First-principles data

CuIn3As2Se2 (P-4m2); mBJ; band gap calculated with the modified Becke–Johnson potential: 0.15 eV